Calculated properties

[transition-state theory with Eckart tunneling on PBE0-D3(BJ)//ωB97X-D3(BJ)] the gas-phase silylation SiH3N(CH3)2 + Si2Cl6 → CH3N(CH3)SiH2SiCl3 + SiHCl3 (remark: not checked against measurements): decadic logarithm of the reaction rate constant in cm³ per molecule per second at 100 °C in the high-pressure limit = -41.7, decadic logarithm of the reaction rate constant in cm³ per molecule per second at 200 °C in the high-pressure limit = -36.2, decadic logarithm of the reaction rate constant in cm³ per molecule per second at 300 °C in the high-pressure limit = -32.6, decadic logarithm of the reaction rate constant in cm³ per molecule per second at 400 °C in the high-pressure limit = -30.0
[transition-state theory with Eckart tunneling on PBE0-D3(BJ)//ωB97X-D3(BJ)] Rh(CH3)F5 + Al(CH3)3 → Rh(CH3)2F4 + Al(CH3)2F (gas-phase ligand exchange) (remark: not checked against measurements; in ωB97M-V at 300 °C it's limited by collisions, so only an upper bound; a species has a lower, rearranged form; needs a change of spin, so may be far slower; a far lower saddle may exist; overstated, as the saddle lies below the reactants; the pair may be trapped as a complex; a path in another spin may be far faster; a species is a high-lying quartet, not what would really form): log₁₀ k∞(100 °C) on the quartet PES (k∞ in cm³ molecule⁻¹ s⁻¹) = -9.5, log₁₀ k∞(200 °C) on the quartet PES (k∞ in cm³ molecule⁻¹ s⁻¹) = -9.5, log₁₀ k∞(300 °C) on the quartet PES (k∞ in cm³ molecule⁻¹ s⁻¹) = -9.4, log₁₀ k∞(400 °C) on the quartet PES (k∞ in cm³ molecule⁻¹ s⁻¹) = -9.4